Computed values

- single Mn adatom at an A step (with a square microfacet) of Ru(0001): GGA-PBEsol (remark: the same calculation in r2SCAN+rVV10 missed its lab check on barriers) hopping barrier on the upper terrace 0.186 eV, hopping barrier along the step's foot 0.577 eV, barrier for descending the step by a hop, from its upper edge 0.509 eV, Ehrlich-Schwoebel barrier by a hop (descent saddle less terrace saddle) 0.533 eV, barrier for descending the step by exchange, from its upper edge 0.663 eV, Ehrlich-Schwoebel barrier by exchange (descent saddle less terrace saddle) 0.688 eV
- single Cu adatom at an A step (with a square microfacet) of Ag(111): r2SCAN+rVV10 (remark: this method missed its lab check on barriers) hopping barrier on the upper terrace 0.083 eV, hopping barrier along the step's foot 0.403 eV, barrier for descending the step by a hop, from its upper edge 0.515 eV, Ehrlich-Schwoebel barrier by a hop (descent saddle less terrace saddle) 0.440 eV, barrier for descending the step by exchange, from its upper edge 0.244 eV, Ehrlich-Schwoebel barrier by exchange (descent saddle less terrace saddle) 0.168 eV
- single Ni adatom at a close-packed step on vicinal Cu(100): r2SCAN+rVV10 (remark: this method missed its lab check on barriers) hopping barrier on the upper terrace 0.673 eV, hopping barrier along the step's foot 0.422 eV, barrier for descending the step by a hop, from its upper edge 0.984 eV, Ehrlich-Schwoebel barrier by a hop (descent saddle less terrace saddle) 0.358 eV, barrier for descending the step by exchange, from its upper edge 0.549 eV, Ehrlich-Schwoebel barrier by exchange (descent saddle less terrace saddle) -0.078 eV
- single Pd adatom at a close-packed step on vicinal Mo(110): GGA-PBEsol (remark: the same calculation in r2SCAN+rVV10 missed its lab check on barriers) hopping barrier on the upper terrace 0.469 eV, hopping barrier along the step's foot 0.341 eV, barrier for descending the step by a hop, from its upper edge 0.828 eV, Ehrlich-Schwoebel barrier by a hop (descent saddle less terrace saddle) 0.496 eV, barrier for descending the step by exchange, from its upper edge 1.048 eV, Ehrlich-Schwoebel barrier by exchange (descent saddle less terrace saddle) 0.716 eV
- a single Ni adatom at a B step (with a triangular microfacet) of Mg(0001): r2SCAN+rVV10 (remark: this method missed its lab check on barriers; the adatom is metastable, as it's lower once it enters or rearranges the surface) hopping barrier on the upper terrace 0.105 eV, hopping barrier along the step's foot 0.271 eV, barrier for descending the step by a hop, from its upper edge 0.533 eV, Ehrlich-Schwoebel barrier by a hop (descent saddle less terrace saddle) 0.427 eV, barrier for descending the step by exchange, from its upper edge 0.034 eV, Ehrlich-Schwoebel barrier by exchange (descent saddle less terrace saddle) -0.072 eV
- adsorbed Fe monomer at a type-B step (triangular microfacet) on Pd(111): r2SCAN+rVV10 (remark: this method missed its lab check on barriers; the adatom is metastable, as it's lower once it enters or rearranges the surface; the slab's magnetism may be an artefact) hopping barrier on the upper terrace 0.130 eV, hopping barrier along the step's foot 0.426 eV, barrier for descending the step by a hop, from its upper edge 0.822 eV, Ehrlich-Schwoebel barrier by a hop (descent saddle less terrace saddle) 0.753 eV, barrier for descending the step by exchange, from its upper edge 0.078 eV, Ehrlich-Schwoebel barrier by exchange (descent saddle less terrace saddle) 0.009 eV
- single Bi adatom at an A step (with a square microfacet) of Zn(0001): RPBE (remark: the same calculation in r2SCAN+rVV10 missed its lab check on barriers) hopping barrier on the upper terrace 0.088 eV, hopping barrier along the step's foot 0.440 eV, barrier for descending the step by a hop, from its upper edge 0.046 eV, Ehrlich-Schwoebel barrier by a hop (descent saddle less terrace saddle) -0.042 eV, barrier for descending the step by exchange, from its upper edge 0.046 eV, Ehrlich-Schwoebel barrier by exchange (descent saddle less terrace saddle) -0.042 eV
- a single Ru adatom at a close-packed step of Pt(100): r2SCAN+rVV10 (remark: this method missed its lab check on barriers) hopping barrier on the upper terrace 1.291 eV, hopping barrier along the step's foot 0.832 eV, barrier for descending the step by a hop, from its upper edge 1.322 eV, Ehrlich-Schwoebel barrier by a hop (descent saddle less terrace saddle) 0.175 eV, barrier for descending the step by exchange, from its upper edge 0.695 eV, Ehrlich-Schwoebel barrier by exchange (descent saddle less terrace saddle) -0.453 eV
- a single Pt adatom at a B step (with a triangular microfacet) of Os(0001): RPBE (remark: the same calculation in r2SCAN+rVV10 missed its lab check on barriers) hopping barrier on the upper terrace 0.346 eV, hopping barrier along the step's foot 0.653 eV, barrier for descending the step by a hop, from its upper edge 0.299 eV, Ehrlich-Schwoebel barrier by a hop (descent saddle less terrace saddle) -0.205 eV
- single Ir adatom at an Co-substituted B-type step of Ir(111), with every second edge atom replaced by Co: r2SCAN+rVV10 (remark: this method missed its lab check on barriers; the adatom is metastable, as it's lower once it enters or rearranges the surface; the added element's arrangement is assumed) hopping barrier on the upper terrace 0.378 eV, hopping barrier along the step's foot 0.881 eV, barrier for descending the step by a hop, from its upper edge 0.763 eV, Ehrlich-Schwoebel barrier by a hop (descent saddle less terrace saddle) 0.235 eV, barrier for descending the step by exchange, from its upper edge 0.495 eV, Ehrlich-Schwoebel barrier by exchange (descent saddle less terrace saddle) -0.033 eV
- single Al adatom at an A step (with a square microfacet) of Ni(111): RPBE (remark: the same calculation in r2SCAN+rVV10 missed its lab check on barriers) hopping barrier on the upper terrace 0.065 eV, hopping barrier along the step's foot 0.369 eV, barrier for descending the step by a hop, from its upper edge 0.440 eV, Ehrlich-Schwoebel barrier by a hop (descent saddle less terrace saddle) 0.425 eV, barrier for descending the step by exchange, from its upper edge 0.322 eV, Ehrlich-Schwoebel barrier by exchange (descent saddle less terrace saddle) 0.308 eV